DFT (PBEsol) predicts that triclinic Al2Be2Si2P5N in P1, #1 has a bulk modulus of 102 GPa.
PET-OMat-S (machine-learned potential) predicts that rhombohedral ZnCd3S3Se in R3m, #160 has a bulk modulus of 54 GPa.
PET-OMat-S (machine-learned potential) gives trigonal PdFeRe in P3m1, #156 (remark: not the ground state) a bulk modulus of 187 GPa.
MACE-MPA-0 (machine-learned potential) predicts that triclinic Al2GaInAsPSb2 in P1, #1 has a bulk modulus of 57 GPa.